We ran HSE06 (relaxed in HSE06) on interstitial H in amorphous Sn-Zn oxide (Sn:Zn = 1:2) (154-atom sample no. 3, Fermi level at the conduction band minimum, against ½H2) (remark: a learned potential made the glass; not checked against measurements; includes a lasting rearrangement of the glass) and found that its formation energy at the most stable site (charge -1, as a hydroxyl beside two trapped electrons) is -0.49 eV.